cubic GaAlNb6 (Pm-3, No. 200)
functional: r²SCAN
near-Fermi-level density of states (DOS, window half-width ≈ 0.4 eV): 1.176 states/eV per atom

monoclinic PdCo (C2/m, No. 12), (100) slab, thickness t = 13.1 Å
functional: PET-OMat-S (machine-learned potential)
E_surf: 1.52 J m-2

tetragonal Au2Na5KO2 (I4/mmm, No. 139)
functional: r²SCAN
theoretical band gap: 1.20 eV

trigonal Al4In2NAs5 (P3m1, No. 156), V_As^× (site 2 of 5), relative to the pure elements, supercell of 36 atoms
functional: GGA-PBEsol
formation enthalpy: 3.49 eV